DFT results

When ordered Si0.5Ge0.5 (space group No. 194) is calculated with r2SCAN meta-GGA (remark: doubtful: it includes the strain energy of another functional's geometry), the formation enthalpy is 0.48 eV atom⁻¹.